Simulation summary

r2SCAN run on SnCu₃ (Pmmn), D0a with b < c < a, relaxed shear, slip plane (001), shear direction [010] finished: Cu–Cu distance for the most elongated Cu–Cu neighbor pair under 0% shear strain = 2.606 angstrom, Cu–Cu distance for the most elongated Cu–Cu neighbor pair under 1.4% shear strain = 2.625 angstrom, Cu–Cu distance for the most elongated Cu–Cu neighbor pair under 3.5% shear strain = 2.658 angstrom, Cu–Cu distance for the most elongated Cu–Cu neighbor pair under 7% shear strain = 2.728 angstrom, Cu–Cu distance for the most elongated Cu–Cu neighbor pair under 10.5% shear strain = 2.827 angstrom, Cu–Cu distance for the most elongated Cu–Cu neighbor pair under 12.2% shear strain = 2.886 angstrom
r2SCAN run on fcc Cu Σ5(210)[001] STGB (Se on a host site at the boundary), uniaxial tensile strain along the GB normal at 0 K with fixed transverse dimensions, one selenium atom per 0.14 nm² of GB, bicrystal of 30 sites, 3.6 Å wide at its narrowest, 12 Å between GBs, strain measured from the undoped bicrystal's length (remark: a rearranged structure's, as it gave way in part first, so it may depend much on the loading steps) finished: length of the most elongated Cu–Cu bond at the maximum stress = 5.42 angstrom, largest empty-sphere radius at the maximum stress, measured to nuclear centers = 2.4 angstrom, maximum lateral displacement between neighbouring atoms at peak stress = 2.5 angstrom